Simulation summary

a free-standing (111) slab of polar orthorhombic (Pca21) Hf0.5Zr0.5O2 with 5 cation layers (1 × (H⁺ attached to the negative side, Cl⁻ to the positive side) per 45 Å² cell, Hf and Zr occupying alternate planes, polar along c) was studied in LDA on r²SCAN+rVV10 geometries (remark: not checked against measurements; sensitive to the arrangement of H), where its vacuum-level shift on going from the negatively to the positively polarised face equals 1.34 eV.

a free-standing (001) slab of polar orthorhombic (Pca21) ZrO2 with 6 cation layers (polar along c, each face carrying 3 H2O per 27 Å² cell, with 1 H⁺ fewer on the positive face and 1 more on the negative face) was studied in r²SCAN on r²SCAN+rVV10 geometries (remark: not checked against measurements; some molecules are loosely bound and turn easily; sensitive to the arrangement of H), where its vacuum-level shift on going from the negatively to the positively polarised face equals 0.89 eV.

a free-standing wurtzite (P6_3mc) ZnO(0001) slab with 6 cation layers (2×2 lateral supercell (A = 36 Å²), F⁻ anions added on the positive polar face and H⁺ cations on the negative one, 2 per face) was studied in r²SCAN on r²SCAN+rVV10 geometries (remark: not checked against measurements; sensitive to the arrangement of H), where its vacuum-level shift on going from the negatively to the positively polarised face equals 2.10 eV.

a free-standing (011) film of 8 cation layers cut from polar orthorhombic (Pca21) HfO2 (polar axis c, at +1.5% biaxial strain, bare) was studied in LDA on r²SCAN+rVV10 geometries (remark: not checked against measurements; it may have no barrier to the lower form; only metastable), where its vacuum-level shift on going from the negatively to the positively polarised face equals -1.55 eV.

Within r²SCAN+rVV10, a free-standing wurtzite (P6_3mc) AlN(0001) slab with 6 cation layers (2×2 lateral supercell (A = 33 Å²), Cl⁻ anions added on the positive polar face and H⁺ cations on the negative one, 4 per face) (remark: not checked against measurements; unsure, as the film's gap is nearly or fully closed in r2SCAN+rVV10; sensitive to the arrangement of H) is found to have a vacuum-level shift on going from the negatively to the positively polarised face of 4.90 eV.

a free-standing wurtzite (P6_3mc) GaN(0001) slab with 6 cation layers (2×2 lateral supercell (A = 35 Å²), Cl⁻ anions added on the positive polar face and H⁺ cations on the negative one, 3 per face) was studied in LDA on r²SCAN+rVV10 geometries (remark: not checked against measurements; sensitive to the arrangement of H), where its vacuum-level shift on going from the negatively to the positively polarised face equals 3.57 eV.